DFT results

[r2SCAN] SrZn3(100) (space group Pmmn, No. 59), d_slab = 8.6 Å: workfunction = 3.31 eV
[r2SCAN] GdMn2Si2(100) (space group I4/mmm, No. 139), d_slab = 5.8 Å (remark: doubtful): workfunction = 4.20 eV
[PBEsol] V8Co(110) (space group I4/mmm, No. 139), d_slab = 12.3 Å: workfunction = 4.92 eV
[LDA] TaV2Fe3(101) (space group P4/mmm, No. 123), d_slab = 10.7 Å: workfunction = 4.24 eV
[r2SCAN] Ti3In(001) (space group Pmmn, No. 59), d_slab = 10.5 Å: workfunction = 4.08 eV
[HISS] YSc4Pd5 (space group P4/mmm), (110) surface, 7.0 Å film: workfunction = 3.54 eV
[LDA] Co3PtPd(11-20) (space group R3m, No. 160), d_slab = 9.2 Å: workfunction = 4.93 eV
[LDA] Y5Ru4Ni(101) (space group P4/mmm, No. 123), d_slab = 13.2 Å: workfunction = 2.86 eV
[PBEsol] HfTi3C2N2 (space group R3m), (11-20) surface, 7.7 Å film: workfunction = 3.50 eV
[r2SCAN] Bi2Te3, Br substituting for Te (site 2 of 3) in a sheet, 1 in 18 (remark: doubtful): workfunction = 4.10 eV
[SCAN+rVV10] Y2Ni6B, slab model of the (111) surface, ca. 9 Å thick, in the ordered crystal's own setting: workfunction = 3.84 eV
[r²SCAN+D3(BJ)+SOC] RhAuCuZn(110) (space group F-43m, No. 216), d_slab = 10.6 Å: workfunction = 4.86 eV
[r²SCAN+SOC] Sc2SbSe(11-20) (space group P-6m2, No. 187), d_slab = 7.9 Å: workfunction = 3.93 eV
[r²SCAN+rVV10] NbVRu2(110) (space group P4/mmm, No. 123), d_slab = 4.1 Å: workfunction = 4.55 eV
[PBEsol] La2In (space group Pnma), (010) surface, 8.3 Å film: workfunction = 3.29 eV
[HSEsol] PdNi3GeSi(11-20) (space group P3m1, No. 156), d_slab = 7.9 Å: workfunction = 5.11 eV
[PBEsol] SrAuCuGe2(100) (space group I-4m2, No. 119), d_slab = 8.7 Å: workfunction = 4.02 eV
[HSE06] In3Ga2Sn2(100) (space group C2/m, No. 12), d_slab = 5.1 Å: workfunction = 4.14 eV
[PBEsol] millerite (NiS) (space group R3m, No. 160), (11-20) surface, d_slab = 14.1 Å: workfunction = 5.25 eV
[r2SCAN] TiV2Mo(110) (space group F-43m, No. 216), d_slab = 6.5 Å: workfunction = 4.74 eV
[HSE12+SOC] MgAg3In3, slab model of the (0001) surface, ca. 11 Å thick, in the ordered crystal's own setting (remark: doubtful: this k-mesh is coarse for a metal): workfunction = 3.89 eV
[r²SCAN+D3(BJ)] Mg6InGa5(010) (space group C2/m, No. 12), d_slab = 6.4 Å: workfunction = 3.84 eV
[PBEsol] Yb2Si2O7, slab model of the (110) surface, approx. thickness 11 Å, Se instead of the outermost O: workfunction = 6.26 eV
[vdW-DF-C09] Nb2B3(001) (space group Cmcm, No. 63), d_slab = 9.3 Å: workfunction = 4.13 eV